First-principles data

| Compound | Space group | Case | Theory | Remark | Result | experiment |
|---|---|---|---|---|---|---|
| zirconium tantalum tungsten silicide ZrTaW2Si8 | C222 | - | GGA-PBEsol | - | cell volume per atom 14.3 A^3/atom | - |
| ScZrGa2Ge2 | Amm2 | neutral Sc-on-Ge antisite (next to 4 Ga, 2 Ge, 4 Sc and 2 Zr), 36-atom cell, from the pure elements | PET-OMat-S (machine-learned potential) | - | energy of formation 0.15 eV | - |
| 6H-ZnS | P63mc | (10-10) surface plane, 4.4 Å thick film | GGA-PBEsol | - | calculated band-gap energy 0.75 eV | bulk ZnS (6H, P63mc): band gap = 3.84 eV |
| MgZn3S3Se | R3m | Ga substituting for Zn (next to 4 S), 1 in 12 | MS2 | doubtful: the moment doesn't fit the electron count, so bands are partly filled on this k-mesh | calculated largest spacing between adjacent energy levels near the Fermi level 1.332 eV; calculated E_gap (HOMO-LUMO) 0.000 eV | - |
| aluminum indium arsenide AlIn3As4 | P-43m | - | PET-MAD-S 1.6 (machine-learned potential) | - | formation energy per atom -0.43 eV atom⁻¹ | - |
| hafnium zirconium nitride Hf5Zr2N7 | Immm | - | GGA-PBE | - | formation energy per atom -1.76 eV atom⁻¹ | - |
| PtBiTe | P213 | - | r²SCAN | - | cell length a 6.725 Å | - |
| SnGeO4 | I41/a | - | GGA-PBE | - | cell length a 4.866 Å; cell parameter along the c axis 10.96 Å; mass density 6.533 g/cm³; average distance from each atom to its closest neighbor 1.853 Å; average bond length from Ge to its 4 closest atoms 1.803 Å | - |
| niobium tin sulfide NbSn2S6 | P-3m1 | arsenic on the sulfur site (site 3 of 3), 1 out of 24 | r²SCAN+D3(BJ) | - | cell length a 3.575 Å; cell parameter along the c axis 17.68 Å; average distance from the dopant site to its 3 nearest neighbors 2.594 Å; volumetric strain based on volume per atom 0.278 % | - |
| hafnium titanium nitride HfTiN | Cmmm | - | GGA-PBEsol | - | density of electronic states g(E) within roughly 0.2 eV on either side of the Fermi level 0.450 states/eV per atom | - |
| Ta | Im-3m | - | GGA-PBE | - | density of electronic states g(E) within roughly 0.4 eV on either side of the Fermi level 1.249 states/eV per atom | - |
| GeBiSbSe4 | R3m | - | rev-vdW-DF2 | - | cell volume per atom 26.6 A^3/atom | - |